We ran GGA-PBEsol on AlGaSSe2 (Cm) (Cm order with 71% unlike pairs) and found that its energy relative to the Cc order is 0.121 meV/atom. When Cu2SiS3 (Imm2) is calculated with DFT-LDA (remark: doubtful: it includes the strain energy of another functional's geometry), the energy relative to the Cc order is 8.071 meV/atom. We ran WC on Hg2 Mg1 S3 (Cm, No. 8) (Cm order) (remark: doubtful: it includes the strain energy of another functional's geometry) and found that its energy relative to the Cc order is 1.273 meV/atom. We ran sX-LDA on HgZn2Te3 (Cm) (Cm order) (remark: doubtful: it includes the strain energy of another functional's geometry) and found that its energy relative to the Cc order is 5.559 meV/atom. We ran Stillinger-Weber (force field) on Hg3 Se1 Te2 (Cm, No. 8) (Cm order) and found that its energy relative to the Cc order is 3.316 meV/atom. When AuSn2Sb3 (Cm) (Cm order) is calculated with OFR2 (remark: doubtful: it includes the strain energy of another functional's geometry), the energy relative to the Cc order is 15.01 meV/atom. When Cu1 In1 S1 Se1 (C2, No. 5) (P1 order with 50% unlike pairs) is calculated with mBEEF (remark: doubtful: it includes the strain energy of another functional's geometry), the energy relative to the Cc order is 68.19 meV/atom. When Hg1 Se1 Te1 Zn1 (C2, No. 5) (P1 order with 67% unlike pairs) is calculated with Stillinger-Weber (force field), the energy relative to the Cc order is 2.696 meV/atom. We ran PET-OMat-S (machine-learned potential) on copper germanium sulfide (Cm, No. 8) (Imm2 order) and found that its energy relative to the Cc order is -1.376 meV/atom. We ran HSE06 hybrid DFT on MgZn2Te3 (Cm) and found that its energy relative to the Cc order is 3.081 meV/atom. When Mg3 S2 Se1 (Cm, No. 8) is calculated with GGA-PBEsol, the energy relative to the Cc order is 2.533 meV/atom.